Calculated properties

formula	symmetry	system	functional	remark	mean electron mass [m_e]
TlInGeCl₃I₃	R3m	-	PBE	doubtful: the gap is so narrow that the bands may be inverted	0.21
W<sub>2</sub>MoS<sub>3</sub>Se<sub>3</sub>	Cm, no. 8	ultrathin sheet, number of layers: 1	rev-vdW-DF2	-	0.45
β-CdH<sub>2</sub>O<sub>2</sub>	-	ultrathin sheet, 2 layers thick	rev-vdW-DF2	-	0.34
ordered YSc<sub>0.5</sub>Al<sub>0.5</sub>N<sub>2</sub>	I4/mmm, no. 139	-	PBE	doubtful	0.25
ordered Na<sub>2</sub>Se<sub>0.25</sub>S<sub>0.75</sub>	Pm-3m, no. 221	-	PBEsol	-	0.27
ordered AlAs<sub>0.5</sub>P<sub>0.25</sub>Sb<sub>0.25</sub>	Cm, no. 8	-	LAK	doubtful	0.37
Rb2TeBrCl5	I4mm	-	LDA	-	0.42
HgMg<sub>3</sub>Zn<sub>2</sub>S<sub>4</sub>Se<sub>2</sub>	Cm, no. 8	-	PBE+U	-	0.19
LaSiGeTaO<sub>8</sub>	I-4m2, no. 119	-	r2SCAN	doubtful	2.27
ordered AgAl<sub>0.25</sub>Ga<sub>0.75</sub>O<sub>2</sub>	R-3m, no. 166	-	LAK	-	0.40
InAlGaN<sub>3</sub>	Cc, no. 9	-	PBEsol	-	0.18
ordered GaTe<sub>0.25</sub>S<sub>0.25</sub>Se<sub>0.5</sub>	P3m1, no. 156	-	LDA (VWN)	-	0.09
CdGeBr<sub>6</sub>	-	ultrathin sheet	PBEsol	-	2.32
ZrAsBr	P3m1, no. 156	ultrathin sheet, number of layers: 1	PBE+D3(BJ)	-	1.74
Sn2SeS3	P-3m1	sheet, 2 layers	PBE+D3(BJ)	-	0.37
Ba2AlNbO6	P4/mmm	-	r2SCAN	doubtful	0.45
In2Ga3P5	R3m	-	PBEsol	-	0.11
Sc<sub>2</sub>Ge<sub>2</sub>Se<sub>2</sub>S<sub>3</sub>	P3m1, no. 156	-	LDA (VWN)	-	0.28
GaLuO<sub>3</sub>	Cm, no. 8	-	r2SCAN	-	0.33
LaScAlGaO<sub>6</sub>	R3, no. 146	-	PBE	doubtful	2.87
BN	P-6m2, no. 187	-	LDA	-	0.86
ordered LiAl<sub>0.75</sub>Ga<sub>0.25</sub>O<sub>2</sub>	C2, no. 5	-	PBE	-	0.47
CdCl2-type MgCl<sub>2</sub>	-	ultrathin sheet, number of layers: 1	GLLB-SC	-	0.42
InSbSeTe<sub>2</sub>	R3m, no. 160	ultrathin sheet, 2 layers thick	LDA	doubtful: the gap is so narrow that the bands may be inverted	0.28
AlGe2TaO8	I-4m2	-	LDA	doubtful	0.41
ordered MoSe<sub>1.5</sub>Te<sub>0.5</sub>	Pmc2<sub>1</sub>, no. 26	-	PBE+D3(BJ)	doubtful	0.52
ordered Rb<sub>0.5</sub>K<sub>0.5</sub>Sn<sub>4</sub>P<sub>3</sub>O<sub>12</sub>	R3, no. 146	-	PBE	doubtful: the result may have an error that comes from the set-up or the analysis	2.33
ZrSiO<sub>4</sub>	P2, no. 3	-	PBE	-	0.63
As<sub>2</sub>Te<sub>3</sub>	C2/m, no. 12	ultrathin sheet, 3 layers thick	PBE+D3(BJ)	-	0.07
NaLi<sub>5</sub>CdCl<sub>8</sub>	Immm, no. 71	-	PBE	-	0.50
ordered PbZr<sub>0.5</sub>Ti<sub>0.5</sub>O<sub>3</sub>	P4mm, no. 99	-	mBJ	doubtful	1.18
ordered In<sub>0.25</sub>Ga<sub>0.75</sub>AlO<sub>3</sub>	R3, no. 146	-	AM05	-	0.33